DFT results

the reaction Si2H6* → 2 SiH3* on Co/Si-terminated CoSi(100) precovered with 1.3 iPr-amd per nm² (1.56 nm² cell, iPr-amd: N,N'-diisopropylacetamidinate) was studied in r²SCAN+rVV10//rev-vdW-DF2 (remark: the same calculation in rev-vdW-DF2 missed its lab check on clean surfaces' barriers; the barrier may be too high, as the path starts above the reactants' lowest state; the slab's lower magnetic state isn't used), where its reverse barrier referenced to the products adsorbed separately equals 1.97 eV and its ETS − E(gas-phase reactant) equals -1.33 eV.
the dissociation CH3* → CH2* + H* on the mixed Al/Co-terminated CoAl(110) surface precovered with 7.7 CH3 per nm² (simulation cell of 0.91 nm² in the surface plane) was studied in rev-vdW-DF2 (remark: this method missed its lab check on clean surfaces' barriers), where its reverse barrier referenced to the products adsorbed separately equals 0.34 eV and its TS energy shift, covered minus clean surface, gas-referenced equals 1.12 eV.
Within r²SCAN+rVV10//rev-vdW-DF2, the decomposition of adsorbed MoBr3 to adsorbed MoBr2 and adsorbed Br on silicon-terminated Mo3Si(110) with 17.7 preadsorbed silicon atoms per square nanometer (simulation cell of 1.35 nm² in the surface plane) (remark: the same calculation in rev-vdW-DF2 missed its lab check on clean surfaces' barriers; the surface itself rearranges; the search may have missed a lower arrangement of the layer) is found to have a reverse barrier referenced to the products adsorbed separately of 0.35 eV and a TS energy shift, covered minus clean surface, gas-referenced of 0.00 eV.
the decomposition of surface-bound Si2H6 to surface-bound SiH3SiH2 and H on Ru(0001) with 5.9 coadsorbed Cl atoms per nm² (simulation cell of 1.02 nm² in the surface plane) was studied in r²SCAN+rVV10//rev-vdW-DF2 (remark: the same calculation in rev-vdW-DF2 missed its lab check on clean surfaces' barriers; an adsorbate has partly split), where its reverse barrier referenced to the products adsorbed separately equals 0.72 eV.
the reaction H2* → 2 H* on Al-terminated Al3Ta(110) precovered with 21.5 H per nm² (simulation cell of 1.4 nm² in the surface plane) was studied in optB88-vdW//rev-vdW-DF2 (remark: the same calculation in rev-vdW-DF2 missed its lab check on clean surfaces' barriers; the layer rearranges into a higher form than its reference, and a lower one may exist; the barrier may be too high, as the path starts above the reactants' lowest state; the layer is metastable; the products may have a lower form, or attract), where its reverse barrier referenced to the products adsorbed separately equals 0.68 eV.
the surface reaction HCOOH_ads → HCO_ads + OH_ads on Mo(321) with a Br precoverage of 6.3 × 10¹⁴ atoms/cm² (simulation cell of 1.11 nm² in the surface plane) was studied in RPBE//rev-vdW-DF2, where its reverse barrier referenced to the products adsorbed separately equals 1.98 eV and its TS energy shift, covered minus clean surface, gas-referenced equals 1.32 eV.
Within RPBE//rev-vdW-DF2, the Si2H6* → 2 SiH3* step on the Ni/Si-terminated NiSi(111) surface at a precoverage of 1.7 CH2CHCH2 per nm² (simulation cell of 1.16 nm² in the surface plane) (remark: the saddle has no imaginary mode on a rigid slab; the surface itself rearranges; an earlier saddle may be higher) is found to have a reverse barrier referenced to the products adsorbed separately of 1.74 eV and an ETS − E(gas-phase reactant) of 0.66 eV.
the reaction SiH3Cl* → SiH3* + Cl* on Si-terminated MnP-type RhSi(011) (axes b < a < c) precovered with 4.4 PF3 per nm² (simulation cell of 1.58 nm² in the surface plane) was studied in r²SCAN+rVV10//rev-vdW-DF2 (remark: the same calculation in rev-vdW-DF2 missed its lab check on clean surfaces' barriers), where its reverse barrier referenced to the products adsorbed separately equals 2.02 eV and its ETS − E(gas-phase reactant) equals 1.00 eV.
Within RPBE//rev-vdW-DF2, the reaction IrCl* → Ir* + Cl* on Al/Ir-terminated IrAl(110) precovered with 6.8 Al(CH3) per nm² (simulation cell of 1.02 nm² in the surface plane) (remark: the layer rearranges into a higher form than its reference, and a lower one may exist; an adsorbed state may be short-lived; only an estimate, as no saddle converged; the top lies below the separated reactants or products) is found to have a reverse barrier referenced to the products adsorbed separately of -0.27 eV.
Within r²SCAN+rVV10//rev-vdW-DF2, the surface reaction HCOOH(ads) → CHOH(ads) + O(ads) on Cp-covered Rh(111) (1.9 Cp nm⁻²) (simulation cell of 1.57 nm² in the surface plane) (remark: the same calculation in rev-vdW-DF2 missed its lab check on clean surfaces' barriers; the slab's lower magnetic state isn't used) is found to have a reverse barrier referenced to the products adsorbed separately of 0.86 eV.
Within r²SCAN+rVV10//rev-vdW-DF2, SiHCl3(ads) → SiHCl2(ads) + Cl(ads) on Si-terminated tetragonal WSi2(112), CH3-precovered at 4.8 nm⁻² (simulation cell of 1.24 nm² in the surface plane) (remark: the same calculation in rev-vdW-DF2 missed its lab check on clean surfaces' barriers; the surface itself rearranges; the layer rearranges into a higher form than its reference, and a lower one may exist; the barrier may be too high, as the path starts above the reactants' lowest state) is found to have a reverse barrier referenced to the products adsorbed separately of 1.54 eV.
the reaction SiH2Cl2* → SiH2Cl* + Cl* on Si-terminated PtSi(011) (axes b < a < c) precovered with 15.8 Si per nm² (simulation cell of 1.58 nm² in the surface plane) was studied in RPBE//rev-vdW-DF2 (remark: the surface itself rearranges; the layer rearranges into a lower form than its reference; the search may have missed a lower arrangement of the layer), where its reverse barrier referenced to the products adsorbed separately equals 1.77 eV.
H2O2* decomposition to 2 OH* on the (111) surface of iridium already carrying 1.9 cyclopentadienyl (Cp) groups per square nanometer (simulation cell of 1.61 nm² in the surface plane) was studied in RPBE//rev-vdW-DF2 (remark: the layer has a lower arrangement that the search missed; the top lies below the separated reactants or products), where its reverse barrier referenced to the products adsorbed separately equals 2.32 eV.
the reaction Si2Cl6* → 2 SiCl3* on Si-terminated NbSi2(10-12) precovered with 3.9 Si per nm² (simulation cell of 1.53 nm² in the surface plane) was studied in r²SCAN+rVV10//rev-vdW-DF2 (remark: the same calculation in rev-vdW-DF2 missed its lab check on clean surfaces' barriers; the surface itself rearranges; the search may have missed a lower arrangement of the layer; DFT didn't follow the whole path), where its reverse barrier referenced to the products adsorbed separately equals 2.13 eV.
SiH3Cl* → SiH2Cl* + H* on TaSi2(10-12), Si-terminated, 3.9 N(CH3)2 nm⁻² precoverage (simulation cell of 1.53 nm² in the surface plane) was studied in rev-vdW-DF2 (remark: this method missed its lab check on clean surfaces' barriers; the surface itself rearranges; the layer rearranges into a higher form than its reference, and a lower one may exist; the saddle has no imaginary mode on a rigid slab), where its reverse barrier referenced to the products adsorbed separately equals 0.61 eV.
Within optB88-vdW//rev-vdW-DF2, the reaction Si2H6* → 2 SiH3* on Si-terminated C54-TiSi2(111) precovered with 5.9 I per nm² (simulation cell of 1.36 nm² in the surface plane) (remark: the same calculation in rev-vdW-DF2 missed its lab check on clean surfaces' barriers; the surface itself rearranges; the layer has a lower arrangement that the search missed; the saddle has no imaginary mode on a rigid slab; the layer rearranges into a higher form than its reference, and a lower one may exist) is found to have a reverse barrier referenced to the products adsorbed separately of 1.61 eV.
the reaction SiH2SiH2* → 2 SiH2* on Ni-terminated δ-Ni2Si(100) (axes b < a < c) precovered with 13.4 Si per nm² (simulation cell of 1.05 nm² in the surface plane) was studied in optB88-vdW//rev-vdW-DF2 (remark: the same calculation in rev-vdW-DF2 missed its lab check on clean surfaces' barriers; the barrier may be too high, as the path starts above the reactants' lowest state; the saddle has no imaginary mode on a rigid slab), where its reverse barrier referenced to the products adsorbed separately equals 1.04 eV and its TS energy shift, covered minus clean surface, gas-referenced equals 1.74 eV.